First-principles data

formula & system & functional & remark & result \\
\hline
gaseous Mn(OH)(hfac) & name: (hexafluoroacetylacetonato)(hydroxo)manganese & binary-encounter-Bethe (BEB) theory on Hartree-Fock orbitals with an ωB97M-V threshold & not checked against measurements & maximum total electron ionization cross section σ$_{max}$ 19.2 Å²; peak position of the electron-impact ionization cross section 113 eV \\
a-In-Zn-O (cation ratio In:Zn = 1:1) & Zn atom (bonded to 4 O; 2.89 Å from the defect) at interstitial H (charge -1; as a hydroxyl; nearest metals In at 2.6 Å, Zn at 2.6 Å, In at 2.6 Å, In at 2.9 Å and Zn at 2.9 Å) & HSE06 on r2SCAN geometries & such values missed their lab check; a learned potential made the glass; metals trap two of the electrons, and in HSE06 such forms are almost never as stable as charge +1; includes a lasting rearrangement of the glass & ⁶⁷Zn quadrupole coupling C_Q (eQV_zz/h) 21.2 MHz \\